formula; symmetry; method; E_onset (direct absorption, α = 1/μm) [eV]; calculated offset of the absorption onset above the band gap [eV]; E_onset (direct absorption, α = 10/μm) [eV]; α_dir(589 nm) [per μm]; ideal solar cell efficiency for a 0.5 μm thick absorber with direct absorption only [%]
KAl(NH2)4; No. 20; r2SCAN shifted to the HSE06 gap; 4.94; 0.51; 6.08; 0.00; 0.0
MgFeAlO4; No. 91; r2SCAN+U shifted to the HSE06 gap; 3.69; 0.25; 4.64; 0.00; 0.5
Tl2Al2Sb2O7; No. 164; r2SCAN shifted to the HSE06 gap; 4.27; 0.20; 4.71; 0.00; 0.0
FrLiCdS2; No. 119; r2SCAN+rVV10 shifted to the HSE06 gap; 3.09; 0.09; 4.11; 0.00; 3.8